Computed values

r²SCAN run on ZnTe [F-43m], sheared along [1-10] on (111), cell otherwise free to relax finished: strain normal to the shear plane at 21% shear strain = 0.1 %, strain normal to the shear plane at 24.5% shear strain = -0.1 %, strain normal to the shear plane at 28% shear strain = -0.3 %, strain normal to the shear plane at 31.5% shear strain = -0.6 %, strain normal to the shear plane at 35% shear strain = -0.9 %, strain normal to the shear plane at 38.5% shear strain = -1.2 %
r²SCAN run on PtCoO2 [R-3m], delafossite structure, in shear on (0001) along [0-110], other stresses relaxed (remark: run without spin, though a magnetic state lies lower at the highest stress) finished: strain normal to the shear plane at 21% shear strain = -1.1 %, strain normal to the shear plane at 24.5% shear strain = -1.3 %, strain normal to the shear plane at 28% shear strain = -1.4 %, strain normal to the shear plane at 31.5% shear strain = -1.2 %, strain normal to the shear plane at 35% shear strain = -0.5 %, strain normal to the shear plane at 38.5% shear strain = 1.3 %
r²SCAN run on RuSi [Pm-3m], in shear on (123) along [-1-11], other stresses relaxed (remark: past the first instability in r2SCAN) finished: strain normal to the shear plane at 17.5% shear strain = 1.0 %, strain normal to the shear plane at 21% shear strain = 1.9 %, strain normal to the shear plane at 24.5% shear strain = 2.7 %
r²SCAN run on TiO2 [I4_1/amd], anatase, shear system (011)[100], all other stress components zero finished: strain normal to the shear plane at 14.9% shear strain = -0.8 %, strain normal to the shear plane at 15.3% shear strain = -1.0 %, strain normal to the shear plane at 15.8% shear strain = -2.3 %, strain normal to the shear plane at 17.5% shear strain = -2.7 %
r²SCAN run on NbN [Fm-3m], (111) biaxial tension, equal in-plane strains, zero out-of-plane normal stress (remark: in r2SCAN the structure is unstable, or nearly so, even before it's strained) finished: out-of-plane strain at 12% biaxial strain = -13.1 %, out-of-plane strain at 12.9% biaxial strain = -14.5 %, out-of-plane strain at 14% biaxial strain = -16.4 %, out-of-plane strain at 16% biaxial strain = -23.9 %
r²SCAN run on TiAl [P4/mmm], L10 structure, in biaxial tension in (001), equal strains in the plane, free along its normal (remark: run without spin, though a magnetic state lies lower at the highest stress) finished: out-of-plane strain at 0.8% biaxial strain = -0.8 %, out-of-plane strain at 2% biaxial strain = -2.0 %, out-of-plane strain at 4% biaxial strain = -4.4 %, out-of-plane strain at 6% biaxial strain = -6.9 %